baddeleyite-type hafnium dioxide, complex of a S-on-O substitution and a S-on-O substitution, charge +1, spin 1/2, on the O site with 3 Hf at a mean 2.08 Å and the O site with 3 Hf at a mean 2.08 Å, about C1 symmetry, nucleus: Hf with 6 O at 2.04 to 2.26 Å and 1 S at 2.60 Å, 2.6 Å from the atom with the most spin | PBEsol on HSE06 geometries (remark: this charge is never the stable one; the isotropic part lacks core polarization) | isotropic ¹⁷⁷Hf hyperfine coupling a: -5.05 MHz | axial ¹⁷⁷Hf hyperfine coupling b (A∥ = a + 2b): -0.23 MHz